{"compound": "tetragonal Ta₂O₅ (tantalum(V) oxide)", "space_group": "I4/mmm", "system": "at 2 gigapascals", "observed": "Ta2O5 (phase not stated) at ambient pressure: density = 7.8 g/cm³", "method": "GGA-PBEsol", "unit cell dimension a [angstrom]": 5.241, "c-axis length [angstrom]": 9.500, "ρ_calc [g/cm^3]": 5.625, "nearest-neighbor distance averaged over all atoms [angstrom]": 1.901, "d_min(O–first shell) [angstrom]": 1.877, "maximum first-shell bond length around oxygen [angstrom]": 1.919}
{"compound": "tetragonal Sr₂TiZrO₆", "space_group": "I4/m", "method": "GGA-PBEsol", "cell volume per atom [Å3/atom]": 12.8}